[r2SCAN+rVV10] non-crystalline GeSe2, one CH4 molecule, at one cell's lowest site, centred 3.27 Å from the nearest atom of the undisturbed glass, closest contact H to Se 2.88 Å, at rest (remark: a learned potential made the glass): 7th highest harmonic frequency of the guest (host atoms fixed) = 1310 cm⁻¹, 8th highest harmonic frequency of the guest (host atoms fixed) = 1300 cm⁻¹, 9th highest harmonic frequency of the guest (host atoms fixed) = 1300 cm⁻¹, 10th highest harmonic frequency of the guest (host atoms fixed) = 250 cm⁻¹, 11th highest harmonic frequency of the guest (host atoms fixed) = 210 cm⁻¹, 12th highest harmonic frequency of the guest (host atoms fixed) = 170 cm⁻¹
[r2SCAN+rVV10] non-crystalline Al3O3N, one Kr atom, at one cell's bottleneck, in a ring of 6 Al, 3 N and 3 O atoms, centred 1.59 Å from the nearest atom of the undisturbed glass, closest contact Kr to Al 2.43 Å, at the transition state (remark: a learned potential made the glass; bonds of the glass change; one of the path's saddles is unconfirmed, so the barrier may be too low; a lower path may be missing): maximum guest harmonic frequency in the frozen-host approximation = 230 cm⁻¹, 2nd highest harmonic eigenfrequency of the guest with the glass immobilised = 190 cm⁻¹
[r2SCAN+rVV10] non-crystalline GeS2, one triplet O2 molecule, at one cell's bottleneck, centred 2.51 Å from the nearest atom of the undisturbed glass, closest contact O to S 3.06 Å, at the transition state (remark: a learned potential made the glass; the search can miss sites where the gas takes an electron or reacts): maximum guest harmonic frequency in the frozen-host approximation = 1610 cm⁻¹, 2nd highest harmonic eigenfrequency of the guest with the glass immobilised = 170 cm⁻¹, harmonic wavenumber ν̃ of the 3rd highest guest mode in a rigid glass matrix = 140 cm⁻¹, 4th highest harmonic frequency of the guest (host atoms fixed) = 100 cm⁻¹, 5th highest harmonic frequency of the guest (host atoms fixed) = 90 cm⁻¹
[r2SCAN+rVV10] non-crystalline Y2Si2O7, one Ne atom, at one cell's lowest site, centred 2.5 Å from the nearest atom of the undisturbed glass, closest contact Ne to O 2.56 Å, at rest (remark: a learned potential made the glass): maximum guest harmonic frequency in the frozen-host approximation = 200 cm⁻¹, 2nd highest harmonic eigenfrequency of the guest with the glass immobilised = 180 cm⁻¹, harmonic wavenumber ν̃ of the 3rd highest guest mode in a rigid glass matrix = 120 cm⁻¹
[r2SCAN+rVV10] non-crystalline TiSi2O6, one N2 molecule, at one cell's lowest site, centred 3.07 Å from the nearest atom of the undisturbed glass, closest contact N to O 2.94 Å, at rest (remark: a learned potential made the glass): maximum guest harmonic frequency in the frozen-host approximation = 2490 cm⁻¹, 2nd highest harmonic eigenfrequency of the guest with the glass immobilised = 150 cm⁻¹, harmonic wavenumber ν̃ of the 3rd highest guest mode in a rigid glass matrix = 120 cm⁻¹, 4th highest harmonic frequency of the guest (host atoms fixed) = 110 cm⁻¹, 5th highest harmonic frequency of the guest (host atoms fixed) = 70 cm⁻¹, 6th highest harmonic frequency of the guest (host atoms fixed) = 40 cm⁻¹
[r2SCAN+rVV10] amorphous LaAlO3, one N2 molecule, at one cell's bottleneck, centred 1.47 Å from the nearest atom of the undisturbed glass, closest contact N to O 2.46 Å, at the transition state (remark: a learned potential made the glass; bonds of the glass change; the gas only turns or shifts at the saddle; one of the path's saddles is unconfirmed, so the barrier may be too low; a lower path may be missing): maximum guest harmonic frequency in the frozen-host approximation = 2340 cm⁻¹, 2nd highest harmonic eigenfrequency of the guest with the glass immobilised = 330 cm⁻¹, harmonic wavenumber ν̃ of the 3rd highest guest mode in a rigid glass matrix = 310 cm⁻¹, 4th highest harmonic frequency of the guest (host atoms fixed) = 220 cm⁻¹, 5th highest harmonic frequency of the guest (host atoms fixed) = 170 cm⁻¹
[r2SCAN+rVV10] amorphous HfAl2O5, one Kr atom, at one cell's lowest site, centred 0.64 Å from the nearest atom of the undisturbed glass, closest contact Kr to Al 2.62 Å, at rest (remark: a learned potential made the glass; bonds of the glass change): maximum guest harmonic frequency in the frozen-host approximation = 200 cm⁻¹, 2nd highest harmonic eigenfrequency of the guest with the glass immobilised = 130 cm⁻¹, harmonic wavenumber ν̃ of the 3rd highest guest mode in a rigid glass matrix = 100 cm⁻¹
[r2SCAN+rVV10] non-crystalline Hf2Si2O5N2, one He atom, at one cell's bottleneck, in a ring of 1 Hf, 5 Si, 4 N and 2 O atoms, centred 1.98 Å from the nearest atom of the undisturbed glass, closest contact He to O 2.17 Å, at the transition state (remark: a learned potential made the glass): maximum guest harmonic frequency in the frozen-host approximation = 570 cm⁻¹, 2nd highest harmonic eigenfrequency of the guest with the glass immobilised = 420 cm⁻¹